| Compound | Space group | System | Theory | Remark | Result |
|---|---|---|---|---|---|
| hexagonal BaMo3N6 | P-62m | - | r²SCAN | - | ρ_calc 5.72 g/cc; formation energy ΔEcp relative to the most competing phases 271 meV atom⁻¹; E_coh 5.14 eV/atom; D(EF) 0.70 per eV per atom |
| Zr3N4 | Fd-3m | temperature: 300, mass of: N, mass: 1.0 | Boltzmann equation in r2SCAN, with N's mass set to 1 | - | r2SCAN Boltzmann-transport lattice thermal conductivity κ_lat at 300 K, averaged over x, y and z, with the mass of one element artificially changed 15.08 W/mK; phonon thermal conductivity κph in the highest-κ direction at 300 K, from the Boltzmann equation with r2SCAN and a modified mass for one element 15.08 W/mK; lowest directional κL at 300 K (r2SCAN, phonon BTE, mass of one element altered) 15.08 W/mK; r2SCAN-BTE phonon thermal conductivity anisotropy factor (highest/lowest direction) at 300 K after changing the atomic mass of one element 1.00; mean phonon thermal conductivity of the isotopically pure crystal at 300 K from the Boltzmann transport equation in r2SCAN, with the mass of one element altered 15.60 W/mK; mean fractional linewidth ⟨Γ/ω⟩ at T = 300 K from the phonon BTE (r2SCAN, one element assigned a different mass) 0.96 % |
| monoclinic TlLa2VMo2O12 | C2/c | - | r²SCAN | - | rigidity modulus 31 GPa; Young's modulus of elasticity 82 GPa |
| monoclinic Rb7NbBi2Sb2 | P2_1 | - | HSE | - | theoretical minimum direct band gap 1.37 eV |
| orthorhombic MnNi2Ge3 | Pnma | - | r²SCAN | - | rigidity modulus 58 GPa; Young's modulus of elasticity 149 GPa |
| MnFe3Co4 | Im-3m | (110) surface | r²SCAN | - | surface energy σ 2.74 J/m² |
| tetragonal Sc2Pt2SnTe(213) surface | I-42d | - | r²SCAN | may be polar | surface energy σ 1.33 J/m² |
| hexagonal La4Al3 | P6/mmm | - | r²SCAN | - | lowest intraband plasma frequency over all polarization directions 3.11 eV; free-carrier plasma frequency along the direction where it is highest 3.12 eV; rms electron velocity at the Fermi level 3.33 10⁵ m/s; ρλ 18.7 10⁻¹⁶ Ω m²; ρ0λ along the optimal transport axis 17.2 10⁻¹⁶ Ω m²; ρλ figure of merit along the least favorable axis 19.6 10⁻¹⁶ Ω m² |
| In5Se2S4 | R-3m | - | r²SCAN | - | ρ_calc 5.37 g/cc; formation energy ΔEcp relative to the most competing phases 93 meV atom⁻¹; E_coh 3.26 eV/atom; D(EF) 0.17 per eV per atom |
| tetragonal Ti4VCN4 | I4/mmm | - | r²SCAN | - | atomic volume 9.4 Å3/atom |
| chalcopyrite-type silver iron disulfide | - | temperature: 300 | Boltzmann equation in the hybrid HSE06 | without scattering by spins | average lattice thermal conductivity at 300 K (HSE06) 1.65 W/mK; HSE06-BTE phonon thermal conductivity at 300 K, minimised over all directions 1.46 W/mK; ratio of maximum to minimum directional lattice thermal conductivity at 300 K from the Boltzmann transport equation with HSE06 1.19 |
| SiBCP | R3m | (11-20) surface | r²SCAN | - | surface energy σ 2.23 J/m² |
| tetragonal lithium aluminium oxide (LiAlO2) | P-4m2 | - | r²SCAN | - | ε∞ (r2SCAN) 2.71 |
| tetragonal zinc diphosphide | - | - | r2SCANh | - | net magnetization 0.00 μB/atom |
| trigonal Fe7Co2(10-16) surface | P-3m1 | - | r²SCAN | - | surface energy σ 2.79 J/m² |
| monoclinic AlGeO3 | C2/m | - | r2SCAN0 | - | atomic volume 10.4 Å3/atom |
| rhombohedral Sc2TeS | R3m | - | r²SCAN | - | ρ_calc 4.89 g/cc; formation energy ΔEcp relative to the most competing phases 41 meV atom⁻¹; D(EF) 0.12 per eV per atom |
| monoclinic Cu2SiTe3 | Cc | temperature: 300 | GGA-PBEsol | - | largest principal value of the PBEsol BTE lattice thermal conductivity tensor at 300 K 7.69 W/mK; PBEsol-BTE mean phonon thermal conductivity at 300 K neglecting phonon-isotope scattering 7.47 W/mK; four-phonon scattering fraction for heat-carrying phonons at 300 K (BTE, PBEsol) 14.8 %; MFP above which phonons contribute half of κL at 300 K from the Boltzmann transport equation with PBEsol 137.3 nm; κ_lat (a axis, 300 K, PBEsol BTE) 7.47 W/mK; lattice thermal conductivity along the b axis at 300 K from the Boltzmann transport equation with PBEsol 7.15 W/mK |
| cubic Ni7Pt(110) surface | Fm-3m | - | r²SCAN | - | surface energy σ 2.37 J/m² |
| Li3O(NO3) | P63/mmc | - | the Bethe-Salpeter equation (on r2SCAN's bands) | - | BSE binding energy of the lowest singlet exciton 0.938 eV; energy of the first bright exciton relative to the lowest singlet exciton 489 meV; splitting between the lowest singlet and the first non-dark singlet 489 meV; total oscillator strength of the lowest bright exciton 0.12 per nm³; f_osc (first bright exciton, optimal polarization) 0.2 per nm³; exciton singlet–triplet splitting 26.9 meV |
| tetragonal NaLiCa4Sb2O2 | I4/mmm | carriers: both | HSE06 with spin-orbit coupling where it matters, at 300 K | - | electron density-of-states effective mass (HSE06) 0.23 m_0; HSE06 hole DOS mass 0.28 m_0 |
| hexagonal YNi4B(10-11) surface | P6/mmm | no spin | GGA-PBEsol | - | surface energy σ 2.27 J/m² |
| rhombohedral NiMnO2 | R-3m | - | r2SCAN+U | - | atomic volume 10.0 Å3/atom |
| BeAl3As3S | Pmn21 | - | HSEsol | - | electronic contribution to the dielectric constant 7.53; minimum optical phonon frequency at q = 0 79 cm⁻¹; frequency of the highest optical mode at the Γ point (LO–TO splitting included) 544 cm⁻¹ |